DFT results

According to GGA-PBEsol, MoNiPb2O6 [No. 225] has a total magnetic moment per atom of 0.20 Bohr magnetons per atom.